Relaxed structures from a DFT study of Fe on Mo's site at the 1/2⟨111⟩ 71° mixed dislocation in Mo (Im-3m)

They can include metastable forms and reference structures, such as a clean host or a free molecule. Learned potentials proposed many of the starting structures, and made any amorphous part.

The defect in the dipole's cell (FeMo608, net moment 2.5 μB), relaxed in PBEsol with the first 411 atoms held:
609
Lattice="37.2058 0 -0.4518 1.2365 31.0146 0.4354 0 0 8.1315" pbc="T T T"
Mo 25.064 1.937 -0.149
Mo 32.927 1.933 -0.083
Mo 28.993 4.07 -0.117
Mo 36.82 4.25 -0.085
Mo 21.181 4.267 -0.144
Mo 25.13 6.333 -0.12
Mo 32.86 6.316 -0.112
Mo 17.371 6.608 -0.111
Mo 28.992 8.49 -0.117
Mo 36.648 8.634 -0.127
Mo 21.357 8.67 -0.1
Mo 13.905 9.036 0.001
Mo 17.725 11.089 -0.047
Mo 14.124 13.567 0.037
Mo 17.855 15.637 0.018
Mo 10.41 11.468 0.111
Mo 10.399 15.875 0.106
Mo 6.924 9.01 0.228
Mo 6.688 13.537 0.182
Mo 22.271 30.952 0.219
Mo 3.434 6.584 0.337
Mo 3.089 11.046 0.273
Mo 30.23 30.675 0.32
Mo 3.693 2.279 0.429
Mo 7.634 4.643 0.438
Mo 38.205 30.953 0.424
Mo 7.77 0.3 0.521
Mo 15.705 0.194 0.643
Mo 11.747 2.535 0.604
Mo 19.779 2.158 0.719
Mo 15.888 4.507 0.737
Mo 11.963 6.821 0.708
Mo 27.685 1.873 0.775
Mo 35.569 2.031 0.842
Mo 31.592 4.093 0.797
Mo 23.794 4.17 0.767
Mo 27.705 6.286 0.785
Mo 35.445 6.386 0.794
Mo 19.969 6.503 0.786
Mo 31.546 8.502 0.784
Mo 23.896 8.584 0.795
Mo 16.336 8.886 0.841
Mo 20.198 10.967 0.831
Mo 16.582 13.432 0.902
Mo 5.072 28.987 0.946
Mo 9.275 9.206 1.041
Mo 12.848 11.391 0.952
Mo 9.16 13.642 1.036
Mo 12.898 15.846 0.98
Mo 16.654 17.957 0.961
Mo 9.136 18.08 1.014
Mo 5.331 20.204 1.024
Mo 12.914 20.298 0.997
Mo 16.745 22.435 0.993
Mo 9.094 22.517 1.004
Mo 5.196 24.632 0.994
Mo 12.935 24.733 1.003
Mo 16.847 26.849 1.021
Mo 9.049 26.926 0.991
Mo 12.955 29.146 1.013
Mo 5.542 11.198 1.137
Mo 5.418 15.718 1.07
Mo 20.862 28.861 1.069
Mo 24.936 30.825 1.146
Mo 6.079 6.699 1.244
Mo 1.978 8.735 1.219
Mo 2.253 4.361 1.279
Mo 32.871 30.719 1.268
Mo 2.436 0.066 1.365
Mo 6.379 2.417 1.367
Mo 36.948 28.74 1.36
Mo 10.411 0.344 1.469
Mo 10.405 4.759 1.465
Mo 18.37 0.067 1.57
Mo 22.428 2.039 1.639
Mo 14.434 2.425 1.569
Mo 30.302 1.872 1.702
Mo 26.396 4.1 1.68
Mo 34.199 4.157 1.712
Mo 18.549 4.379 1.656
Mo 30.28 6.28 1.691
Mo 22.553 6.41 1.687
Mo 14.726 6.717 1.691
Mo 26.442 8.519 1.693
Mo 34.1 8.553 1.686
Mo 18.83 8.77 1.719
Mo 22.694 10.862 1.719
Mo 15.277 11.234 1.798
Mo 19.039 13.299 1.776
Mo 19.135 17.845 1.843
Mo 11.562 9.219 1.891
Mo 11.65 13.653 1.893
Mo 7.902 15.827 1.942
Mo 15.384 15.757 1.855
Mo 11.649 18.09 1.903
Mo 15.437 20.244 1.889
Mo 7.852 20.278 1.916
Mo 19.283 22.349 1.888
Mo 3.993 22.384 1.915
Mo 11.648 22.529 1.905
Mo 7.78 24.703 1.9
Mo 15.511 24.686 1.909
Mo 3.821 26.769 1.873
Mo 19.46 26.752 1.932
Mo 11.648 26.949 1.905
Mo 7.714 29.086 1.871
Mo 15.577 29.082 1.937
Mo 7.973 11.368 1.982
Mo 4.231 13.387 2.03
Mo 4.138 17.908 1.959
Mo 23.527 28.731 1.992
Mo 0.83 6.478 2.149
Mo 4.482 8.855 2.097
Mo 0.609 10.919 2.105
Mo 27.591 30.718 2.084
Mo 1.02 2.149 2.216
Mo 4.919 4.491 2.198
Mo 8.834 6.815 2.218
Mo 35.532 30.827 2.206
Mo 5.109 0.192 2.293
Mo 9.07 2.532 2.331
Mo 13.05 0.301 2.416
Mo 17.114 2.289 2.507
Mo 13.177 4.653 2.495
Mo 25.064 1.937 2.562
Mo 32.927 1.933 2.628
Mo 28.993 4.07 2.593
Mo 36.82 4.25 2.625
Mo 21.181 4.267 2.567
Mo 25.13 6.333 2.59
Mo 32.86 6.316 2.599
Mo 17.371 6.608 2.6
Mo 28.992 8.49 2.594
Mo 36.648 8.634 2.584
Mo 21.357 8.67 2.61
Mo 13.905 9.036 2.712
Mo 17.725 11.089 2.663
Mo 14.124 13.567 2.748
Mo 17.855 15.637 2.729
Mo 2.414 28.87 2.735
Mo 10.41 11.467 2.822
Mo 10.399 15.875 2.816
Mo 6.629 18.014 2.839
Mo 14.158 18.044 2.789
Mo 17.947 20.157 2.78
Mo 10.383 20.311 2.812
Mo 6.541 22.465 2.813
Mo 14.199 22.5 2.805
Mo 18.088 24.609 2.811
Mo 10.36 24.739 2.807
Mo 6.441 26.862 2.786
Mo 14.244 26.919 2.819
Mo 10.339 29.147 2.796
Mo 6.924 9.01 2.939
Mo 6.688 13.537 2.893
Mo 18.212 28.98 2.86
Mo 22.271 30.952 2.93
Mo 3.434 6.584 3.047
Mo 3.089 11.046 2.983
Mo 30.23 30.675 3.031
Mo 3.693 2.279 3.139
Mo 7.634 4.643 3.148
Mo 38.205 30.953 3.135
Mo 7.77 0.3 3.232
Mo 11.747 2.535 3.315
Mo 15.705 0.194 3.353
Mo 19.779 2.158 3.43
Mo 15.888 4.507 3.448
Mo 11.963 6.821 3.419
Mo 27.685 1.873 3.485
Mo 31.592 4.093 3.508
Mo 23.794 4.17 3.477
Mo 27.705 6.286 3.495
Mo 35.445 6.386 3.505
Mo 19.969 6.503 3.497
Mo 31.546 8.502 3.495
Mo 23.896 8.584 3.505
Mo 20.198 10.967 3.542
Mo 35.569 2.031 3.553
Mo 16.336 8.886 3.552
Mo 16.582 13.432 3.612
Mo 12.848 11.391 3.662
Mo 9.16 13.642 3.746
Mo 12.898 15.846 3.691
Mo 16.654 17.957 3.672
Mo 9.136 18.08 3.725
Mo 5.331 20.204 3.735
Mo 12.914 20.298 3.707
Mo 16.745 22.435 3.704
Mo 9.094 22.517 3.714
Mo 5.196 24.632 3.704
Mo 12.935 24.733 3.714
Mo 16.847 26.849 3.732
Mo 9.049 26.926 3.701
Mo 5.072 28.987 3.657
Mo 12.955 29.146 3.724
Mo 9.274 9.205 3.752
Mo 5.542 11.198 3.848
Mo 5.418 15.718 3.78
Mo 20.862 28.861 3.78
Mo 1.978 8.735 3.929
Mo 24.936 30.825 3.857
Mo 2.253 4.361 3.99
Mo 6.079 6.699 3.954
Mo 32.871 30.719 3.978
Mo 2.436 0.066 4.075
Mo 6.379 2.417 4.078
Mo 36.948 28.74 4.071
Mo 10.411 0.344 4.179
Mo 10.405 4.759 4.176
Mo 18.37 0.067 4.28
Mo 22.428 2.039 4.349
Mo 14.434 2.425 4.279
Mo 30.302 1.872 4.413
Mo 26.396 4.1 4.39
Mo 34.199 4.157 4.423
Mo 18.549 4.379 4.367
Mo 30.28 6.28 4.402
Mo 22.553 6.41 4.398
Mo 14.726 6.717 4.402
Mo 26.442 8.519 4.404
Mo 34.1 8.553 4.396
Mo 18.83 8.77 4.429
Mo 22.694 10.862 4.429
Mo 15.277 11.234 4.509
Mo 19.039 13.299 4.487
Mo 11.562 9.219 4.602
Mo 11.65 13.653 4.603
Mo 15.384 15.757 4.565
Mo 19.135 17.845 4.553
Mo 11.649 18.09 4.613
Mo 15.437 20.244 4.6
Mo 7.852 20.278 4.627
Mo 19.283 22.349 4.599
Mo 3.993 22.384 4.626
Mo 11.648 22.529 4.616
Mo 7.78 24.703 4.61
Mo 15.511 24.686 4.619
Mo 3.821 26.769 4.584
Mo 19.46 26.752 4.642
Mo 11.648 26.949 4.616
Mo 7.714 29.086 4.581
Mo 15.577 29.082 4.647
Mo 7.973 11.368 4.693
Mo 4.231 13.387 4.741
Mo 7.902 15.827 4.653
Mo 4.138 17.908 4.669
Mo 23.527 28.731 4.703
Mo 4.482 8.855 4.808
Mo 0.609 10.919 4.816
Mo 27.591 30.718 4.794
Mo 1.02 2.149 4.926
Mo 4.919 4.491 4.909
Mo 0.83 6.478 4.86
Mo 8.834 6.815 4.928
Mo 35.532 30.827 4.917
Mo 5.109 0.192 5.004
Mo 9.07 2.532 5.041
Mo 13.05 0.301 5.126
Mo 17.114 2.289 5.218
Mo 13.177 4.653 5.205
Mo 25.064 1.937 5.272
Mo 32.927 1.933 5.338
Mo 28.993 4.07 5.304
Mo 36.82 4.25 5.336
Mo 21.181 4.267 5.277
Mo 25.13 6.333 5.301
Mo 32.86 6.316 5.309
Mo 17.371 6.608 5.31
Mo 28.992 8.49 5.304
Mo 36.648 8.634 5.294
Mo 21.357 8.67 5.321
Mo 13.905 9.036 5.422
Mo 17.725 11.089 5.374
Mo 17.855 15.637 5.439
Mo 2.414 28.87 5.445
Mo 10.41 11.467 5.532
Mo 14.124 13.567 5.459
Mo 10.399 15.875 5.527
Mo 14.158 18.044 5.5
Mo 17.947 20.157 5.49
Mo 10.383 20.311 5.522
Mo 6.541 22.465 5.524
Mo 14.199 22.5 5.516
Mo 18.088 24.609 5.522
Mo 10.36 24.739 5.518
Mo 6.441 26.862 5.497
Mo 14.244 26.919 5.529
Mo 10.339 29.147 5.507
Mo 6.924 9.01 5.649
Mo 6.688 13.537 5.603
Mo 6.629 18.014 5.55
Mo 18.212 28.98 5.57
Mo 22.271 30.952 5.64
Mo 3.089 11.046 5.694
Mo 30.23 30.675 5.741
Mo 3.693 2.279 5.85
Mo 3.434 6.584 5.758
Mo 38.205 30.953 5.845
Mo 7.77 0.3 5.942
Mo 7.634 4.642 5.859
Mo 11.747 2.535 6.025
Mo 15.705 0.194 6.064
Mo 19.779 2.158 6.14
Mo 11.963 6.821 6.129
Mo 27.685 1.873 6.196
Mo 31.592 4.093 6.218
Mo 23.794 4.17 6.188
Mo 15.888 4.507 6.158
Mo 27.705 6.286 6.206
Mo 35.445 6.386 6.215
Mo 19.969 6.503 6.207
Mo 31.546 8.502 6.205
Mo 23.896 8.584 6.216
Mo 35.569 2.031 6.263
Mo 16.336 8.886 6.262
Mo 20.198 10.967 6.252
Mo 16.582 13.432 6.323
Mo 12.848 11.39 6.373
Mo 12.898 15.846 6.401
Mo 16.654 17.957 6.382
Mo 9.136 18.08 6.435
Mo 5.331 20.204 6.445
Mo 12.914 20.298 6.418
Mo 16.745 22.435 6.415
Mo 9.094 22.517 6.425
Mo 5.196 24.632 6.415
Mo 12.935 24.733 6.424
Mo 16.847 26.849 6.442
Mo 9.049 26.926 6.412
Mo 5.072 28.987 6.367
Mo 12.955 29.146 6.434
Mo 9.274 9.206 6.463
Mo 9.16 13.642 6.457
Mo 5.418 15.718 6.491
Mo 20.862 28.861 6.49
Mo 1.978 8.735 6.64
Mo 5.542 11.198 6.558
Mo 24.936 30.826 6.567
Mo 2.253 4.361 6.7
Mo 6.079 6.699 6.665
Mo 32.871 30.719 6.689
Mo 2.436 0.066 6.786
Mo 6.379 2.417 6.789
Mo 36.948 28.74 6.781
Mo 10.411 0.344 6.89
Mo 10.405 4.758 6.887
Mo 18.37 0.067 6.991
Mo 14.434 2.425 6.99
Mo 30.302 1.872 7.124
Mo 22.428 2.039 7.06
Mo 26.396 4.1 7.101
Mo 34.199 4.157 7.134
Mo 18.549 4.379 7.078
Mo 30.28 6.28 7.113
Mo 22.553 6.41 7.109
Mo 14.726 6.717 7.113
Mo 26.442 8.519 7.115
Mo 34.1 8.553 7.107
Mo 18.83 8.77 7.14
Mo 22.694 10.862 7.14
Mo 15.277 11.234 7.22
Mo 19.039 13.299 7.198
Mo 11.562 9.219 7.313
Mo 11.65 13.653 7.314
Mo 15.384 15.757 7.276
Mo 19.135 17.845 7.264
Mo 11.649 18.09 7.324
Mo 15.437 20.244 7.311
Mo 7.852 20.278 7.338
Mo 19.283 22.349 7.31
Mo 3.993 22.384 7.337
Mo 11.648 22.529 7.327
Mo 7.78 24.703 7.321
Mo 15.511 24.686 7.33
Mo 3.821 26.769 7.295
Mo 11.648 26.949 7.327
Mo 7.714 29.086 7.292
Mo 7.973 11.368 7.404
Mo 7.902 15.827 7.364
Mo 4.138 17.908 7.38
Mo 19.46 26.752 7.353
Mo 23.527 28.731 7.413
Mo 15.577 29.082 7.358
Mo 4.482 8.855 7.519
Mo 0.609 10.919 7.527
Mo 4.231 13.387 7.452
Mo 27.591 30.718 7.504
Mo 1.02 2.149 7.637
Mo 4.919 4.491 7.62
Mo 0.83 6.478 7.571
Mo 8.834 6.815 7.639
Mo 35.532 30.827 7.627
Mo 5.109 0.192 7.715
Mo 13.05 0.301 7.837
Mo 9.07 2.532 7.752
Mo 17.114 2.289 7.929
Mo 13.177 4.653 7.916
Mo 14.158 18.044 8.211
Mo 17.947 20.157 8.201
Mo 10.383 20.311 8.233
Mo 6.541 22.465 8.235
Mo 14.199 22.5 8.227
Mo 18.088 24.609 8.233
Mo 10.36 24.739 8.229
Mo 6.441 26.862 8.208
Mo 14.244 26.919 8.24
Mo 2.414 28.87 8.156
Mo 10.339 29.147 8.218
Mo 6.629 18.014 8.261
Mo 18.212 28.98 8.281
Mo 36.501 13.112 -0.171
Mo 32.734 15.199 -0.154
Mo 32.788 10.743 -0.128
Mo 25.204 10.777 -0.1
Mo 28.992 12.934 -0.114
Mo 21.507 13.175 -0.054
Mo 25.262 15.267 -0.067
Mo 21.606 17.721 0.012
Mo 25.374 19.786 -0.009
Mo 21.814 22.248 0.07
Mo 25.916 24.299 0.096
Mo 22.093 26.639 0.132
Mo 2.949 15.582 0.201
Mo 26.209 28.592 0.22
Mo 30.236 26.25 0.322
Mo 34.26 28.6 0.421
Mo 34.558 24.316 0.546
Mo 35.218 15.304 0.719
Mo 31.468 17.404 0.736
Mo 35.09 19.821 0.653
Mo 31.358 21.779 0.736
Mo 27.727 10.722 0.792
Mo 35.309 10.816 0.764
Mo 31.504 12.943 0.774
Mo 23.988 13.064 0.828
Mo 27.743 15.173 0.81
Mo 27.826 19.625 0.815
Mo 20.322 15.51 0.894
Mo 24.066 17.589 0.886
Mo 24.312 22.132 0.947
Mo 20.445 20.052 0.957
Mo 1.454 22.283 1.023
Mo 20.673 24.514 1.002
Mo 1.182 26.656 0.961
Mo 1.662 17.778 1.083
Mo 28.669 24.19 1.075
Mo 24.755 26.511 1.052
Mo 1.77 13.243 1.159
Mo 28.895 28.48 1.184
Mo 33.003 26.37 1.351
Mo 37.544 19.973 1.517
Mo 37.204 24.434 1.453
Mo 37.688 15.44 1.589
Mo 33.946 17.484 1.608
Mo 33.706 22.009 1.56
Mo 30.257 10.71 1.687
Mo 26.485 12.979 1.711
Mo 34.01 13.008 1.659
Mo 30.241 15.151 1.682
Mo 26.525 17.456 1.75
Mo 30.236 19.55 1.664
Mo 22.789 15.384 1.77
Mo 22.921 19.93 1.835
Mo 26.746 21.982 1.785
Mo 23.272 24.41 1.899
Mo 27.468 26.361 2.005
Mo 31.57 28.484 2.168
Mo 31.801 24.189 2.278
Mo 35.72 26.527 2.301
Mo 36.152 22.161 2.403
Mo 36.502 13.112 2.54
Mo 36.405 17.634 2.47
Mo 32.659 19.649 2.518
Mo 32.788 10.742 2.582
Mo 25.205 10.777 2.61
Mo 28.992 12.933 2.597
Mo 32.732 15.204 2.553
Mo 25.26 15.265 2.644
Mo 28.996 17.371 2.605
Mo 29.084 21.794 2.606
Mo 21.507 13.175 2.656
Mo 21.605 17.721 2.722
Mo 25.38 19.786 2.697
Mo 2.823 20.099 2.846
Mo 21.814 22.248 2.78
Mo 25.918 24.299 2.807
Mo 2.604 24.54 2.802
Mo 22.093 26.639 2.843
Mo 2.949 15.582 2.911
Mo 26.209 28.591 2.93
Mo 30.235 26.252 3.033
Mo 34.26 28.599 3.132
Mo 34.558 24.317 3.257
Mo 35.219 15.303 3.43
Mo 35.084 19.82 3.367
Mo 27.728 10.722 3.503
Mo 35.309 10.816 3.475
Mo 31.504 12.942 3.485
Mo 23.988 13.065 3.538
Mo 27.748 15.184 3.523
Mo 31.476 17.382 3.466
Mo 27.803 19.628 3.548
Mo 31.365 21.806 3.462
Mo 20.322 15.51 3.605
Mo 24.066 17.59 3.597
Mo 20.446 20.052 3.668
Mo 24.313 22.131 3.658
Mo 1.454 22.283 3.733
Mo 20.673 24.514 3.713
Mo 1.181 26.656 3.672
Mo 1.662 17.777 3.794
Mo 28.681 24.182 3.794
Mo 24.754 26.511 3.762
Mo 1.77 13.243 3.869
Mo 28.895 28.48 3.895
Mo 33.003 26.372 4.061
Mo 37.547 19.973 4.228
Mo 37.205 24.433 4.163
Mo 37.688 15.44 4.299
Mo 33.945 17.485 4.32
Mo 33.71 22.007 4.275
Mo 30.257 10.71 4.398
Mo 26.485 12.979 4.421
Mo 34.009 13.008 4.369
Mo 30.241 15.151 4.395
Mo 30.227 19.55 4.403
Mo 22.789 15.385 4.48
Mo 26.524 17.455 4.461
Mo 22.924 19.931 4.546
Mo 26.75 21.985 4.5
Mo 23.273 24.41 4.61
Mo 27.467 26.36 4.715
Mo 31.57 28.483 4.879
Mo 31.814 24.196 4.995
Mo 35.72 26.527 5.011
Mo 36.153 22.162 5.114
Mo 36.404 17.633 5.181
Mo 32.788 10.742 5.293
Mo 25.205 10.777 5.321
Mo 28.992 12.933 5.307
Mo 36.501 13.112 5.251
Mo 32.738 15.192 5.266
Mo 29.005 17.394 5.335
Mo 32.637 19.645 5.251
Mo 29.09 21.764 5.331
Mo 21.507 13.175 5.367
Mo 25.261 15.267 5.355
Mo 21.605 17.722 5.433
Mo 25.374 19.787 5.411
Mo 21.814 22.248 5.491
Mo 25.917 24.298 5.518
Mo 2.604 24.54 5.513
Mo 2.949 15.581 5.622
Mo 2.824 20.1 5.557
Mo 22.093 26.639 5.553
Mo 26.209 28.592 5.641
Mo 30.235 26.249 5.745
Mo 34.26 28.6 5.842
Mo 34.56 24.317 5.967
Mo 35.217 15.305 6.14
Mo 35.089 19.82 6.073
Mo 27.727 10.723 6.214
Mo 35.309 10.816 6.185
Mo 31.503 12.943 6.196
Mo 23.988 13.065 6.249
Mo 27.746 15.179 6.23
Mo 31.474 17.385 6.18
Mo 31.366 21.786 6.183
Mo 20.322 15.51 6.315
Mo 24.066 17.59 6.307
Mo 27.808 19.622 6.263
Mo 20.446 20.052 6.378
Mo 24.313 22.131 6.368
Mo 1.454 22.283 6.443
Mo 20.673 24.514 6.423
Mo 1.181 26.656 6.382
Mo 1.662 17.777 6.504
Mo 28.676 24.179 6.5
Mo 24.754 26.511 6.472
Mo 1.77 13.243 6.579
Mo 28.895 28.479 6.605
Mo 33.005 26.372 6.773
Mo 37.546 19.973 6.939
Mo 37.205 24.434 6.873
Mo 37.688 15.439 7.01
Mo 33.943 17.487 7.03
Mo 33.707 22.003 6.981
Mo 30.257 10.71 7.108
Mo 26.484 12.978 7.131
Mo 34.01 13.007 7.081
Mo 30.241 15.152 7.104
Fe 30.231 19.522 7.099
Mo 22.788 15.384 7.191
Mo 26.527 17.458 7.171
Mo 26.749 21.978 7.21
Mo 22.922 19.93 7.256
Mo 23.272 24.41 7.32
Mo 27.466 26.362 7.424
Mo 31.57 28.483 7.589
Mo 31.806 24.186 7.702
Mo 35.72 26.527 7.723
Mo 36.152 22.162 7.824
Mo 36.404 17.634 7.891
Mo 32.653 19.644 7.934
Mo 28.998 17.375 8.023
Mo 29.082 21.772 8.014
Mo 2.604 24.54 8.224
Mo 2.824 20.1 8.267
